Simulation summary

MgO (Fm-3m), Pd on Mg's site, charge +1, spin 1/2, about D4h symmetry, nucleus: Mg with 6 O at 2.07 to 2.20 Å, 4.24 Å from the atom with the most spin, mean of 4 alike | HSE06 (remark: the isotropic part lacks core polarization) | principal ²⁵Mg hyperfine value (smallest in size): -0.46 MHz | principal ²⁵Mg hyperfine value (middle in size): -0.47 MHz | principal ²⁵Mg hyperfine value (largest in size): -0.79 MHz
rhombohedral LaAlO3 (R-3c, no. 167), V_Al, total magnetic moment 3 μB for q = +2 and 2 μB for q = +1 | HSE06 (remark: the same atoms are lower as another defect; the spin is unsure; such values missed their lab check) | effective phonon energy (charge +2, along the +2/+1 configuration coordinate): 24 meV | relaxation energy (charge +1, from the geometry of charge +2): 1.45 eV | Huang Rhys factor (charge +1, from the geometry of charge +2): 43 | effective phonon energy (charge +1, along the +2/+1 configuration coordinate): 29 meV
GaN(10-10) with one F on each top Ga and one H on each top N, recoil ejection of NH from the surface, recoil group: whole NH, direction: outward normal, N-Ga bonds to surface: 3, depth of group's N below highest atom: 1.60 Å, cell: 0.99 nm², temperature: 0 K | r²SCAN (remark: not checked against measurements) | frozen-atom removal energy (to take neutral NH far away with every atom frozen): 6.70 eV
the gas-phase ligand exchange VCl4 + Zn(C2H5)2 → V(C2H5)Cl3 + Zn(C2H5)Cl | ωB97X-D3(BJ) | V-Cl distance (reacting bond in the first reactant): 2.12 Å | V-Cl Mayer bond order (reacting bond in the first reactant): 1.20 | Hirshfeld charge on the V in the first reactant: 0.34 e | Zn-C distance (reacting bond in the second reactant): 1.96 Å | Zn-C Mayer bond order (reacting bond in the second reactant): 0.97 | Hirshfeld charge on the Zn in the second reactant: 0.48 e
4H-SiC (P63mc, no. 186), B_Si–B_C center, 4H structure, net charge -1, Cs-symmetric geometry | RPBE at r2SCAN's lattice | mean distance from B to 3 C neighbours (for the defect's B nearest to C): 1.699 Å | mean distance from B to 3 Si neighbours (for the defect's B nearest to Si): 1.937 Å
V_O + H near the interface of o-Hf0.5Zr0.5O2(100) on amorphous SiO2, at a depth of 1.8 Å in orthorhombic Hf0.5Zr0.5O2, measured from interface 1 | HSE06 (remark: one site in one model; not checked against measurements) | binding energy (positive if bound) relative to a free H atom (charge +1 before and after): 3.67 eV | binding energy (positive if bound) relative to a free H atom (charge 0 before and after): 2.72 eV | binding energy (positive if bound) relative to a free H atom (charge -1 before and after): 3.45 eV | binding energy (positive if bound) relative to a free H atom (Fermi level at the CBM of orthorhombic Hf0.5Zr0.5O2): 2.92 eV
HfC (Fm-3m, no. 225), tensile axis ∥ [110], all other σij = 0 | r²SCAN (remark: past the first instability in r2SCAN) | transverse strain (perpendicular to the load and to [001], at 17.5% tensile strain): -2.1 % | transverse strain (perpendicular to the load and to [001], at 20% tensile strain): -2.3 % | transverse strain (perpendicular to the load and to [001], at 22.5% tensile strain): -2.4 % | transverse strain (perpendicular to the load and to [001], at 25% tensile strain): -2.6 % | transverse strain (perpendicular to the load and to [001], at 27.5% tensile strain): -2.9 % | transverse strain (perpendicular to the load and to [001], at 30% tensile strain): -3.1 %
β-Ga2O3 (C2/m, no. 12), Mg_Ga–Fe_Ga center, charge 0, spin 2, on the Ga site with 6 O at a mean 2.00 Å and the Ga site with 6 O at a mean 2.00 Å, about C1 symmetry, nucleus: Mg with 6 O at 1.99 to 2.16 Å, part of the defect, 3.05 Å from the atom with the most spin | HSE06 (remark: the isotropic part lacks core polarization) | principal ²⁵Mg hyperfine value (smallest in size): -0.38 MHz | principal ²⁵Mg hyperfine value (middle in size): -0.39 MHz | principal ²⁵Mg hyperfine value (largest in size): -0.98 MHz
SiO2(0001) (α-quartz, 9.7 geminal SiOH/nm²), ordered monolayer of the aminosilane C10H12F5NSi (O-H* + R-SiMe2(NMe2) → O-SiMe2R* + HNMe2, R = pentafluorophenyl) | BEEF-vdW on rev-vdW-DF2 geometries (remark: not checked against measurements; a small difference, which magnifies errors; at one density or more, includes a rearrangement of the surface) | reaction energy per added molecule (on going from 2.44 to 3.25 per nm², negative if favourable): 1.8 eV
W_Ti-doped cubic SrTiO3 (Pm-3m) at 12.5% Ti-site occupancy (2.1×10^21 cm^-3), non-SOC calculation, ordered array of neutral impurities, host at its undoped r2SCAN lattice constants | HSE06 on r2SCAN geometries (remark: this method missed its lab check) | calculated change in the band gap on doping (between the host-like band edges): -0.136 eV
gaseous La(vinyl)3, name: trivinyllanthanum | G0W0@ωB97X-D3(BJ)//ωB97X-D3(BJ) (remark: not checked against measurements) | binding energy of occupied level 1 (counted from the highest, with levels of like energy grouped): 8.5 eV | binding energy of occupied level 2 (counted from the highest, with levels of like energy grouped): 8.7 eV | binding energy of occupied level 3 (counted from the highest, with levels of like energy grouped): 9.0 eV | binding energy of occupied level 4 (counted from the highest, with levels of like energy grouped): 10.0 eV | binding energy of occupied level 5 (counted from the highest, with levels of like energy grouped): 10.3 eV | binding energy of occupied level 6 (counted from the highest, with levels of like energy grouped): 13.4 eV
dissociation of adsorbed Ni(CO)2 into adsorbed Ni(CO) and CO on Si-terminated NiSi2(111) with 15.6 preadsorbed Ni atoms per nm², surface cell area 1.15 nm² | harmonic transition-state theory on optB88-vdW//rev-vdW-DF2 (remark: the same calculation in rev-vdW-DF2 missed its lab check on clean surfaces' barriers) | log10 of the forward rate constant in s⁻¹ (200 °C): 5.8 | log10 of the forward rate constant in s⁻¹ (300 °C): 6.9 | log10 of the forward rate constant in s⁻¹ (400 °C): 7.8 | log10 of the backward rate constant in s⁻¹ (300 °C, per site at unit coverages): 8.2
bare α-Al2O3(1-102), ordered monolayer of the amine C8H19N (R-NH2 → RNH2*, R = octyl), 4.11 molecules per nm², 1 per cell | rev-vdW-DF2 (remark: this kind of calculation missed its lab check; such tilts were far too large) | tilt of the tails from the surface normal: 46 degrees
In2SSe bilayer of GaSe-type layers in AbbA BaaB stacking, the lower layer S-In-In-Se and the upper Se-In-In-S from the bottom, stacking sequence read from the bottom up, capital letters denote anions | HSE06 on r2SCAN+rVV10 geometries (remark: not checked against measurements) | valence band maximum relative to the vacuum above (at 0.19 of the way from Γ to K): -6.494 eV | share of the valence band maximum on layer 1 from the bottom: 50 % | share of the valence band maximum on layer 2 from the bottom: 50 % | conduction band minimum relative to the vacuum above (at Γ): -4.455 eV | share of the conduction band minimum on layer 1 from the bottom: 50 % | share of the conduction band minimum on layer 2 from the bottom: 50 %
a Si dangling bond (backed by two Si and one O) near the interface of HfSiO4 on Si(001), 0.7 Å into the Si from interface 1, the upper (001) face of Si against HfSiO4, total charge +1, reaction: Si-H + H on an anion → bare Si + H2 | HISS (remark: one path at one site in one model; the same calculation in HSE06 missed its lab check) | reverse barrier: 0.11 eV
Ti2N (P42/mnm, no. 136), diffusion of interstitial Br | r²SCAN (remark: not checked against measurements; the small cell strains the saddle, raising its energy) | migration barrier for diffusion in three dimensions (without zero-point energy): 2.36 eV | migration barrier for diffusion in three dimensions (with zero-point energy): 2.35 eV
hydroxyl-terminated wurtzite ZnO(0001) with bridging OH at a surface density of 5.6 nm⁻², surface O atom (bonded to H and 2 Zn; accepting an H bond from O; 0.2 Å above the adsorbate-free surface's top heavy atom) beside the adsorbed product of the step O-H* + SnMe(NMe2)3 → O-SnMe(NMe2)2* + HNMe2, adsorbed at an areal density of 0.92/nm² | HSE06 ΔSCF on r2SCAN+rVV10 geometries (remark: its lab check passed, but had no case like this; the slab has an unscreened polarization field; the slab's own field lowers the top's lines by roughly 0.2 eV against the substrate's; the product may have lower forms) | core-level O 1s binding energy (from the vacuum level of the adsorbate-free surface, calibrated to one measured line): 534.48 eV | core-level O 1s binding-energy shift (relative to the substrate's own line): 1.37 eV
B4 Al0.75Sc0.25N with 4.17% P occupancy of the anion site, σ = 0, Al36Sc12P2N46 SQS (one configuration), homogeneous P reversal, wurtzite → h-BN-like → inverted wurtzite | r²SCAN (remark: not checked against measurements) | switching barrier: 197.3 meV per formula unit | energy of the reversed state relative to the start, with the dopants left in place: 37.4 meV per formula unit | spontaneous polarization (half the charge switched along c): 112.2 μC/cm²
ordered GeSe0.25S0.75 (P-1, no. 2), W_Ge, ordered alloy, Wyckoff position 2i, coordinated by 3 S at an average distance of 2.44 Å | DD-RSH-CAM | highest stable charge: 1 e
CHC(C)N/CoSi2(110) with mixed Co/Si termination | rev-vdW-DF2 | net Bader charge on the adsorbate: -3.24 e | work function change on adsorption (one adsorbate per 1.21 nm²): -0.09 eV | highest harmonic wavenumber of the adsorbate: 2994 cm-1
monoclinic HfO2 (P21/c, no. 14), Y_Hf–In_Hf center, charge -1, spin 1/2, about C1 symmetry, nucleus: O with 3 Hf at 2.06 to 2.13 Å, 2.54 Å from the atom with the most spin | HSE06 (remark: this charge is never the stable one) | principal ¹⁷O hyperfine value (smallest in size): -2.03 MHz | principal ¹⁷O hyperfine value (middle in size): -2.14 MHz | principal ¹⁷O hyperfine value (largest in size): -37.9 MHz | core-polarization part of the isotropic ¹⁷O hyperfine coupling: 9.92 MHz
O-vacancy–2H complex near the interface of an orthorhombic HfO2(100) layer on amorphous SiO2, at a depth of 0.7 Å in orthorhombic HfO2, measured from interface 1 | r²SCAN (remark: one site in one model; a lower state of another sort isn't counted; not checked against measurements) | passivation reaction energy (negative if exothermic) exchanging atoms with H2 molecules (Fermi level at mid-gap of orthorhombic HfO2): -0.73 eV
otherwise H-passivated (110) surface of Si, band of the Ge-H stretch of GeH2 bonded to Ge and Si (2 modes per cell) at the reacting site after the step Ge2H6(g) → Ge2H5* + H* (at two bonded surface atoms (bare Si and bare Si)), cell area 1.3 nm² | PBEsol (remark: not checked against measurements; the product may have lower forms) | infrared intensity (per cell, field normal to the surface): 2.3 km/mol
Ga vacancy near the interface of SiO2 on the polar faces of GaN, GaN side of interface 2, the N-face (000-1) of GaN facing SiO2, 3.9 Å in, 4 N neighbours | HSE06 (remark: one site in one model) | net spin moment (charge state -1): 2 μB | shortest distance across the vacancy, N-N (charge state -1): 3.45 Å | largest Hirshfeld spin of one atom, on N (charge state -1): 0.76 μB
the aqueous equilibrium [Hf(C2O4)2(OH)2(H2O)]²⁻ + C2H2O4 ⇌ [Hf(C2O4)3(H2O)2]²⁻ + H2O, ligand, in any protonation state: oxalate | PBE0-D3(BJ)/SMD//B3LYP-D4 with 12 explicit outer waters (remark: not checked against measurements, and ωB97M-V/SMD's mean absolute error on binding constants is 2.5 log units) | log10 of the equilibrium constant at 25 °C: 12.0
amorphous In-Ga oxide (In:Ga = 2:1), O atom (of a hydroxyl; neighbours In at 2.13 Å (which has 5 O), In at 2.14 Å (6 O); H at 0.977 Å; 0.98 Å from the defect) at interstitial H (charge +1; as a hydroxyl; nearest metals In at 2.6 Å, In at 2.8 Å, In at 2.8 Å, Ga at 3.3 Å and In at 3.6 Å) | HSE06 ΔSCF on r2SCAN geometries (remark: a learned potential made the glass; without the cell's charged background, about 0.2 eV higher per unit of positive charge) | core-level O 1s binding-energy shift (relative to its element's mean in the defect-free film): 1.17 eV
a Ge vacancy near the interface of pseudomorphic Si on Si0.75Ge0.25(001), 7.5 Å into the Si0.75Ge0.25 from interface 1, at a site bonded to 2 Ge + 2 Si | HSE06 (remark: one site in one model; includes a wider rearrangement of the stack; this method missed its lab check) | vertical level above valence band of Si0.75Ge0.25 (charge 0 to -1): 0.64 eV | relaxation energy after the vertical transition (charge 0 to -1): 0.15 eV | vertical level above valence band of Si0.75Ge0.25 (charge -1 to 0): 0.37 eV | relaxation energy after the vertical transition (charge -1 to 0): 0.12 eV | mass-weighted displacement ΔQ between the charge states (0/-1): 3.2 amu^½ Å
diamond(100)-(2×1), with one H on each dimer atom, etch step (*C)2(*CH)CH + I(g) → (*C)2(*CH)C• + HI(g) (I• taking H), 1.01 nm² cell | r2SCAN+rVV10 (remark: this method missed its lab check on barriers; no saddle was found; semilocal DFT tends to lower or remove radicals' barriers; the gas has taken charge in one state, which semilocal DFT tends to put too low) | activation barrier (from the adsorbed state): 1.73 eV
NbSi2 (P6222, no. 180), Re impurity, chemical potentials bounded by the elemental phases or spontaneous vacancy formation, competing compounds not considered | PBEsol on r2SCAN geometries (remark: the same calculation in r2SCAN missed its lab check) | equilibrium activation energy of diffusion by Nb vacancies, from its most stable site (Nb-rich): 8.80 eV | equilibrium activation energy of diffusion by Nb vacancies, from its most stable site (Si-rich): 6.82 eV
reaction of MoOCl2F2 with HF to form MoOClF3 and HCl in the gas phase | transition-state theory with Eckart tunneling on ωB97M-V//ωB97X-D3(BJ) (remark: this method missed its lab check on rates) | log10 of the rate constant in cm³ molecule⁻¹ s⁻¹ (100 °C, high-pressure limit): -16.7 | log10 of the rate constant in cm³ molecule⁻¹ s⁻¹ (200 °C, high-pressure limit): -16.0 | log10 of the rate constant in cm³ molecule⁻¹ s⁻¹ (300 °C, high-pressure limit): -15.5 | log10 of the rate constant in cm³ molecule⁻¹ s⁻¹ (400 °C, high-pressure limit): -15.1
CHCCCHCHO* + O* -> CHCCCHCO* + OH* on Ir (100) | harmonic transition-state theory on r2SCAN+rVV10//rev-vdW-DF2 (remark: the same calculation in rev-vdW-DF2 missed its lab check on barriers) | log10 of the forward rate constant in s⁻¹ (200 °C, per site at unit coverages): 2.4 | log10 of the forward rate constant in s⁻¹ (300 °C, per site at unit coverages): 4.2 | log10 of the forward rate constant in s⁻¹ (400 °C, per site at unit coverages): 5.6
tetragonal (P42/nmc) HfO2 with Gd on 12.5% of the cation sites and compensating vacancies on 3.12% of the O sites, clamped to the polar phase's (111) plane at 0% biaxial strain, in its own lowest orientation, one quasi-random Hf28Gd4O62 cell | r²SCAN (remark: the same calculation in r2SCAN+rVV10 missed its lab check; the tetragonal cell is distorted, and is tetragonal only on average) | energy relative to the polar Pca21 film: -3.2 meV per formula unit